Computed values

Task: estimate the r2SCAN+rVV10 result for NF3 on clean monoclinic HfO2(-111) (coverage 0.76 per nm², intact) (remark: at best metastable, as a reacted form is lower in r2SCAN+rVV10).
Answer: length of the shortest adsorbate-to-surface N-Hf bond 2.58 angstrom and largest Δr(F–N) upon adsorption -0.022 angstrom